Crystal, Space group, System, Functional, Result
La4NTeSe2, No. 63, -, r2SCAN+rVV10, formation energy -1.9 eV per atom
VRu2Pd, No. 123, -, r2SCAN meta-GGA, plasma energy 6.07 eV; √⟨v_F²⟩ 4.78 ×10⁵ m/s; ρ0λ product 7.16 ×10⁻¹⁶ Ω m²; smallest intraband plasma frequency 5.71 eV; maximum plasma frequency 6.24 eV; figure of merit ρλ along the optimal transport axis 6.87 ×10⁻¹⁶ Ω m²
NH4CdCl3, No. 62, -, r2SCAN+rVV10, occupation n_3p per Cl atom 5.7; centroid of the occupied Cl 3p PDOS (E_VBM = 0) -1.12 eV
ScWFe4, F-43m, -, r2SCAN meta-GGA, "absorption cross section per particle volume (C_abs/V) for a small sphere immersed in water, 400 to 700 nm 11 μm²/μm³; absorption cross section per particle volume (C_abs/V) for a small sphere immersed in water, 700 to 1350 nm 2.8 μm²/μm³"
C3H4BrN3O3Pb, Pna21, -, r2SCAN+rVV10, formation energy -0.6 eV per atom
Ce3Si2S8Cl, No. 15, -, r2SCAN meta-GGA, occupation n_3p per Cl atom 5.5; centroid of the occupied Cl 3p PDOS (E_VBM = 0) -3.09 eV
Y4FeSn, P-1, 119Sn Mössbauer spectrum, r2SCAN meta-GGA, Sn Mössbauer isomer shift with respect to CaSnO3 or SnO2 1.79 mm/s; Sn Mössbauer ΔEQ -1.45 mm/s; Sn-site Vzz 17.4 ×10²¹ V/m²; EFG asymmetry parameter η at the Sn site 0.23
Ba2HfNbN4, No. 99, -, r2SCAN meta-GGA, mean Bader basin volume V_Bader of Ba 25.7 Å³; mean Bader basin volume V_Bader of Hf 11.7 Å³; mean Bader basin volume V_Bader of Nb 11.5 Å³; mean Bader basin volume V_Bader of N 16.3 Å³